First-principles data

We ran N12 on Ni substituting for Fe in Y2Mn3FeSi4 (space group P-4m2) (1 in 4) (remark: doubtful: it includes the strain energy of another functional's geometry) and found that its substitutional energy is -0.32 eV. When Te on the Se site (site 2 of 3) in La<sub>3</sub>MnGaSe<sub>7</sub> (space group P6<sub>3</sub>) (1 in 28) is calculated with HSE06 hybrid DFT (remark: not the ground state), the substitutional energy is 0.80 eV.